Simulation summary

At the hybrid DFT (HSE06) level, LaAgSI$_{2}$ [R$\bar{3}$m, rhombohedral] shows a calculated bandgap energy of 3.13 eV.
According to DD-r2SCANH with spin-orbit coupling, Ba$_{2}$B$_{3}$O$_{4}$F$_{5}$ [P2$_{1}$, monoclinic] has a calculated bandgap energy of 11.37 eV.
At the hybrid DFT (HSE06) level, Sr$_{2}$Sn [Pnma, orthorhombic] shows a calculated bandgap energy of 0.59 eV.
At the HSEsol level, Na$_{2}$PtS$_{2}$ [Cmc2$_{1}$, orthorhombic] shows a calculated bandgap energy of 2.22 eV.